Computed values

formula & space group & case & method & remark & result \\
\hline
SiO2 on strained Si0.75Ge0.25(110) lattice-matched in plane to Si & - & O atom (bonded to 2 Si at 1.62 to 1.64 Å with an angle of 151°; 0.5 Å into the amorphous SiO2 from the interface) in a stack & DFT-HSE06 & one small model of the interface & IAO atomic charge of oxygen in the electronic ground state -0.91 e \\
AlH(CH3)F adsorbed on the Al/Rh-terminated RhAl(110) surface & - & - & rev-vdW-DF2 & this method missed its lab check & adsorption energy ΔE_ads (exothermic negative) -2.72 eV; E_f (vs. Al(s), CH4(g), HF(g), H2(g)) -3.00 eV \\
isolated Pt adatom on free-standing 1H-phase monolayer MoS2 with one S vacancy in the top surface, strained biaxially by +6% (tensile) & - & - & RPBE on r2SCAN+rVV10 geometries & the same calculation in r2SCAN+rVV10 missed its lab check & binding energy at the most stable site, relative to the free atom (positive = bound) 5.41 eV; transition-state energy for penetration relative to the free atom -2.91 eV \\
p(2×2) asymmetric-dimer phase of clean Si0.5Ge0.5(100) & - & surface Si atom (bonded to 3 Ge; 0.9 Å below the surface's top heavy atom) & HSE06 ΔSCF on r2SCAN+rVV10 geometries & one random arrangement of the alloy; less sure, as electrons probably drifted into a level that the hole pulls down & Si 2p3/2 CEBE (vs. vacuum, calibrated to one measured line) 104.51 eV; Si 2p3/2 CLS relative to the substrate component 0.28 eV \\
amorphous InGaZnO_x (In/Ga/Zn molar ratio 5/1/6) & - & Ga atom (bonded to 4 O; 3.29 Å from the defect) at an O vacancy holding one H (charge -1; as H on metal; the missing O was bonded to 4 In; nearest metals In at 1.7 Å, In at 2.2 Å, In at 2.3 Å, In at 2.6 Å and In at 3.7 Å) & HSE06 on r2SCAN geometries & such values missed their lab check; a learned potential made the glass; it may ionize in a larger cell; metals trap two of the electrons, and in HSE06 such forms are almost never as stable as charge +1 & gallium-71 quadrupolar coupling C_Q 14.3 MHz \\
the reaction Al(CH3CH(CH2)CH3)F2* → AlF2* + CH3CH(CH2)CH3* on Al/Ni-terminated NiAl(110) & - & - & harmonic transition-state theory on r2SCAN+rVV10//rev-vdW-DF2 & the same calculation in rev-vdW-DF2 missed its lab check on barriers & log10(kf/s⁻¹) at 200 °C 3.4; log10(kf/s⁻¹) at 300 °C 5.1; log10(kf/s⁻¹) at 400 °C 6.3; log10(k_rev/s⁻¹) at 300 °C, per site at unit coverages 9.7; log10 of the reactive sticking coefficient at 300 °C 0.0 \\
bare, unpassivated (100) TiN & - & Hf atom (in Cl2Hf; bonded to 2 Cl, and to N of the surface) of the adsorbed product of the step HfCl3* → HfCl2* + Cl* (earlier: HfCl4 dissociates at its bond to Cl), coverage 0.86 per nm² & r2SCAN+rVV10 & the product may have lower forms & r(Hf-Cl) 2.40 Å; adsorbate–substrate bond distance d(Hf–N) 1.99 Å; height relative to the topmost heavy atom of the surface before adsorption 2.0 Å \\
Si(100)-(2×1), with one F on each dimer atom & - & etch step (*Si)SiF3 + Cl2(g) → *SiCl + SiClF3(g) (Cl2 breaking the last Si-Si back bond; once the site has reacted with 2 F2), 1.18 nm² cell & r2SCAN+rVV10 & its k-points omit Γ, so the gap may be too wide & highest occupied orbital energy of the initial slab on the absolute vacuum scale -6.88 eV; E_LUMO − E_vac of the slab before reaction -5.26 eV \\
monoclinic hafnium oxide & P21/c & Te replacing O, on the O site with 3 Hf neighbours at a mean 2.08 Å, net spin 1 μB at charge +1 and 0 μB at charge 0 & DFT-r2SCAN & it has rearranged away from the named sites; one charge is never the lowest (negative U); the host also self-traps holes; such barriers missed their lab check, and real ones can be far lower & classical thermal barrier for hole capture from the 1D configuration-coordinate model, starting charge state 0 0.46 eV; Marcus barrier for hole capture in charge state 0 0.28 eV \\
Ir3Si5 & P21/c & - & r2SCAN+rVV10//rev-vdW-DF2 & - & formation energy from the elements -0.66 eV atom⁻¹ \\
I-loss channel forming GeBr⁻ in DEA to gaseous GeBrI & - & - & CCSD(T)//ωB97X-D3(BJ) & not checked against measurements & Eth (thermochemical, 0 K) 1.25 eV \\
bimolecular gas-phase exchange TaCl5 + SiH2Cl2 → TaHCl4 + SiHCl3 & - & - & PW6B95-D3(BJ)//ωB97X-D3(BJ) & not checked against measurements & enthalpic barrier at 298 K from infinitely separated reactants along the singlet reaction path 58.4 kJ/mol \\